First-principles data

Compound, Symmetry, Theory, Result
sylvanite (AuAgTe4), -, r2SCAN+rVV10, Ag-site Vzz -6.51 ×10²¹ V/m²; Ag-site field-gradient asymmetry parameter 0.15
Sr(OH)At, Pnma, r²SCAN, Sr-site Vzz 7.96 ×10²¹ V/m²; Sr-site field-gradient asymmetry parameter 0.81; Sr quadrupolar coupling magnitude 58.7 MHz; frequency of the uppermost Sr NQR line 9.25 MHz; O-site Vzz 13.1 ×10²¹ V/m²; O-site field-gradient asymmetry parameter 0.01